Computed values

According to DFT-r2SCAN, NbPd4Zn5 [#123] has an elastic constant (C11) of 238 GPa, an elastic constant (C12) of 100 GPa, an elastic constant (C13) of 150 GPa, an elastic constant (C33) of 166 GPa, an elastic constant (C44) of 94.4 GPa and an elastic constant (C66) of 53.1 GPa.
At the DFT-r2SCAN level, CaSc3Zn4 [P4/mmm] shows a nearest neighbours (Sc–Zn) of 2.87 Å and a nearest neighbours (Ca–Zn) of 3.03 Å.
At the r²SCAN+rVV10 level, SrGa4Se7 [#31] shows a formation energy of -0.97 eV/atom.
According to r²SCAN+U, WO(AsO4) [#15] has an electrons per atom (filled shells, O 2p) of 4.9 and a band centre from the valence band top (filled shells, O 2p) of -4.43 eV.
According to DFT-r2SCAN, LiSrTa2O6F [#74] has a mean electron effective mass of 0.85 m_e.
At the DFT-r2SCAN level, LaAg6F12 [R-3] shows a mean Bader basin volume (Ag) of 17.7 Å³, a mean Bader basin volume (La) of 19.1 Å³ and a mean Bader basin volume (F) of 14.6 Å³.
At the r²SCAN+rVV10 level, Ba2SnSbS5 [#36] shows a states at Fermi level with spin-orbit coupling of 0.20 per eV per atom.
According to DFT-r2SCAN, CsCl-type LaZn [Pm-3m] has an electrons per atom (filled shells, La 5d) of 2.7, a band centre from the Fermi level (filled shells, La 5d) of -1.57 eV, an electrons per atom (filled shells, La 4f) of 0.2, a band centre from the Fermi level (filled shells, La 4f) of -0.96 eV, an electrons per atom (filled shells, Zn 3d) of 9.9 and a band centre from the Fermi level (filled shells, Zn 3d) of -7.19 eV.